An O atom (bonded to 1 In, 1 Ga and 1 Zn; 3.64 Å from the defect) at interstitial H (charge +1; as a hydroxyl; nearest metals Ga at 2.4 Å, Ga at 2.6 Å, In at 2.6 Å, Ga at 2.8 Å and Ga at 2.9 Å) in amorphous indium gallium zinc oxide with an atomic ratio of In:Ga:Zn = 1:4:1 was studied in r²SCAN (remark: such values missed their lab check; a learned potential made the glass; includes a lasting rearrangement of the glass), where its quadrupole coupling C_Q of ¹⁷O equals 3.83 MHz and its field-gradient asymmetry η equals 0.64. wurtzite ZnO with Na on 4.17% of the cation sites and B on 4.17% of the cation sites (stress-free, one quasi-random Zn44Na2B2O48 cell) was studied in PBEsol (remark: not checked against measurements), where its lattice constant a equals 3.207 Å and its lattice constant c equals 5.186 Å. The reaction O-H* + Ru(acac)3 → O-Ru(acac)2* + Hacac (Ru(acac)3 = tris(acetylacetonato)ruthenium) at a full inhibitor layer of (dimethylamino)trimethylsilane (bound by SiMe3(NMe2) + H* → SiC3H9* + C2H7N; 2.8 per nm²) on amorphous SiO₂ surface with an OH density of 4.1 nm⁻² (1.45 nm² periodic slab, gas held at 10 Pa) was studied in transition-state theory on optB88-vdW//r2SCAN+rVV10 (remark: not checked against measurements; from a constrained structure, not a true saddle; one patch of a glass that a learned potential made; the slab has a lower form; with estimated vibrations), where its log10 of the reaction probability per collision (250 °C) equals -34.9. The Ir_Cu defect in tetragonal copper dialuminide (I4/mcm, #140) was studied in r²SCAN, where its Bader charge of Ir equals -4.46 e, its magnetic moment of Ir equals 0.0 μB, its relaxation volume equals 4.5 Å³, its shortest Ir-Cu distance equals 2.51 Å and its shortest Ir-Al distance equals 2.55 Å.